* MgSSeZn(11-20) surface [P3m1, #156], 8.1 Å thick: PBE ionisation energy 6.16 eV
* In2GaAl2P5 [R3m], (11-20) surface, 4.0 Å film: PBE ionisation energy 5.59 eV
* In2SSe [P3m1, #156], 2D slab, 4-layer stack: PBE+D3(BJ) (remark: doubtful) ionisation energy 5.48 eV
* AsIn3P2(11-20) surface [P3m1, #156], 8.4 Å thick: revTPSS ionisation energy 5.12 eV
* NbSe2Br2 [P-1], sheet, 1 layer: PBE+D3(BJ) ionisation energy 5.21 eV
* beta-NaS [P63/mmc], (11-20) surface, 6.7 Å film: PBE ionisation energy 3.89 eV
* GaN(11-20) surface [R-3m, #166], 9.4 Å thick: PBE+D3(BJ) ionisation energy 4.21 eV; vs measured: GaN (P63mc): ionisation energy 7.5 eV (p-type; sum of electron affinity and band gap)
* InSe [R3m, #160], 2D slab, 3-layer stack: LDA ionisation energy 5.70 eV